| Formula | Space group | Functional | ε′(633 nm) | Im(ε) at 633 nm |
|---|---|---|---|---|
| InPd$_{3}$Ti$_{2}$ | P$\bar{3}$m1 | r2SCAN | 1.5 | 14 |
| SrCu2GeP | I4mm | r2SCAN | 1.5 | 15 |